Simulation summary

At the PET-OMat-S (machine-learned potential) level, LaLuBi2 (P4/mmm) shows an elastic constant C44 of 13.46 GPa, a Poisson's ratio (Hill average) of 0.288, a longitudinal speed of sound in a polycrystal of 2.983 km/s, a transverse speed of sound in a polycrystal of 1.628 km/s and an elastic Debye temperature of 167.1 K. According to HSE06, Co4 Ge1 Mg3 (#123) (at p = 10 GPa) has a theoretical band gap of 0.0 eV. According to HSE06+D3(BJ), ordered Hf0.5Ti0.5Te2 (#12) (remark: doubtful: it includes the strain energy of another functional's geometry) has a formation energy of -0.9 eV/atom. As measured, unstrained In2O3 (Ia-3) has an electron mass of 0.3 m_e (density-of-states). According to GLLB-SC, rhombohedral indium oxide (under +2.25% shear between [0001] and [1-100]) (remark: doubtful: the differences between the cells may be largely numerical noise or rounding) has a mean electron effective mass of 0.23 m_e. According to SevenNet-l3i5 (machine-learned potential), Au9 Cu1 Li2 (#65) has a lowest optical phonon at the zone centre (negative if imaginary) of 51.19 cm⁻¹. At the SevenNet-0 (machine-learned potential) level, Al2 Ba1 O6 Zr1 (#123) (remark: without LO-TO splitting) shows a highest zone-center phonon frequency of 883 cm-1. Experimentally, Al0.25Ga0.75N (alloy, amorphous) has an optical gap of 4.1 eV (film, from transmission cutoff near 300 nm, UV-visible transmission). At the HSE06@PBE level, Ga3AlN4 (P3m1) shows a theoretical band gap of 3.6 eV. At the r2SCAN level, Ruddlesden–Popper Sr3V2O7 (#139) shows a formation energy of -3.1 eV/atom.